HSE06 hybrid DFT run on Rb2TeSeS4 [P1], uniaxial strain ∥ [001]: -1.2% finished: effective mass of electrons = 0.91 mₑ
PBEsol+SOC run on MgTi3Cu4 intermetallic [R-3m] finished: average DOS within approximately ±0.2 eV of the Fermi level = 0.894 states/eV per atom, max. atomic spin moment ms = 0.647 μ_B, max. abs. orbital moment on a single atom = 0.005 μ_B